Calculated properties

Q: What does r2SCAN give for KNaTe [No. 62]?
A: The net moment is 0.00 μB/atom.

Q: What does r2SCAN give for η-Nb3Fe3N [Fd-3m]?
A: The net moment is 1.00 μB/atom.

Task: estimate the HSE06 result for TmAgW2O8 [No. 82] (remark: 4f levels left out).
Answer: computed least direct gap 4.08 eV

Q: What does Boltzmann equation in r2SCAN+U give for ZnMnF6 [No. 148]?
A: The share of the lattice thermal conductivity that is tunnelling between modes at 300 K by the Boltzmann equation in r2SCAN+U is 5.72 % and the mean width of the phonons, as a share of their frequency, at 300 K by the Boltzmann equation in r2SCAN+U is 2.95 %.

Q: What does r2SCAN give for the Y3AlO6(110) surface [No. 58] (remark: may be polar)?
A: The surface energy is 1.95 J/m2.

Q: What does PBEsol give for Ti4NbC4 [C2/m]?
A: The phonon-limited resistivity at 300 K along the best direction is 15.87 μΩ cm, the ratio of the highest to the lowest resistivity by direction is 1.66, the phonon-limited resistivity at 77 K by Ziman's formula is 0.95 μΩ cm, the rise of the phonon-limited resistivity with temperature at 300 K is 0.504 % per K, the Drude lifetime of the electrons at 300 K is 25.0 fs and the plasma energy in PBEsol is 3.23 eV.

Task: estimate the r2SCAN result for rock-salt NaCl [No. 225] (carriers: electrons, per-atom: 0.05).
Answer: superconducting temperature with 0.05 electrons per atom in r2SCAN 0.0 K, superconducting temperature by anisotropic theory with 0.05 electrons per atom in r2SCAN 0.0 K, electron-phonon coupling λ with 0.05 electrons per atom in r2SCAN 0.24 and logarithmic mean energy of the phonons that couple with 0.05 electrons per atom in r2SCAN 17.3 meV

Task: estimate the r2SCAN+rVV10 result for the AcN(11-20) surface [No. 186].
Answer: surface energy 0.88 J/m2

Task: estimate the a fit to the RPA's screening (on r2SCAN's bands) result for MgHgZn2S4 [No. 121].
Answer: inverse range of the screening 1.24 Å⁻¹

Task: estimate the r2SCAN result for Sr3(BO3)P [P63/mmc].
Answer: lattice thermal conductivity along a at 300 K by the Boltzmann equation in r2SCAN 3.06 W/(m K), lattice thermal conductivity along b at 300 K by the Boltzmann equation in r2SCAN 3.06 W/(m K), lattice thermal conductivity along c at 300 K by the Boltzmann equation in r2SCAN 2.93 W/(m K), free path beyond which half of the heat is carried at 300 K by the Boltzmann equation in r2SCAN 41.4 nm, mean lattice thermal conductivity with one isotope of each element at 300 K by the Boltzmann equation in r2SCAN 3.06 W/(m K) and share of the heat-carrying phonons' scattering that is by four-phonon collisions at 300 K by the Boltzmann equation in r2SCAN 6.7 %

Task: estimate the r2SCAN+rVV10 result for Ba3Sr3Sb2N2 [No. 194].
Answer: bulk modulus 41 GPa

Q: What does r2SCAN+rVV10 with the gap of HSE06, with independent particles give for CaSb2Te4 [No. 166] (gap: HSE06, wavelength: 1550, height: 155)?
A: The highest principal refractive index at 1550 nm is 4.60.

Q: What does r2SCAN give for Ag3HfTe4 [No. 215]?
A: The density is 6.29 g/cm³, the energy above competing phases is 58 meV/atom, the cohesive energy is 3.38 eV/atom and the states at Fermi level is 1.08 per eV per atom.

Q: What does isotropic Eliashberg theory in r2SCAN give for BaRh2Ga3 [No. 63]?
A: The superconducting temperature by isotropic Eliashberg theory is 0.2 K.

Q: What does phonons alone in PBEsol, with the spins held in order, at 300 K give for ThMn2Co3 [No. 191] (remark: relaxed again to a volume 9% smaller than its try's)?
A: The phonon-limited mean free path of electrons at 300 K is 4.0 nm and the phonon-limited resistivity at 300 K is 35.19 μΩ cm.

Q: What does Boltzmann equation in r2SCAN, with Al's mass set to 300 give for Al2Si2O7 [No. 15] (temperature: 300, mass of: Al, mass: 300.0)?
A: The mean lattice thermal conductivity at 300 K by the Boltzmann equation in r2SCAN, with one element's mass changed is 16.66 W/(m K), the lattice thermal conductivity in its best direction at 300 K by the Boltzmann equation in r2SCAN, with one element's mass changed is 18.17 W/(m K), the lattice thermal conductivity in its worst direction at 300 K by the Boltzmann equation in r2SCAN, with one element's mass changed is 15.14 W/(m K), the ratio of the best direction's lattice thermal conductivity to the worst's at 300 K by the Boltzmann equation in r2SCAN, with one element's mass changed is 1.20, the mean lattice thermal conductivity with one isotope of each element at 300 K by the Boltzmann equation in r2SCAN, with one element's mass changed is 16.68 W/(m K) and the mean width of the phonons, as a share of their frequency, at 300 K by the Boltzmann equation in r2SCAN, with one element's mass changed is 0.88 %.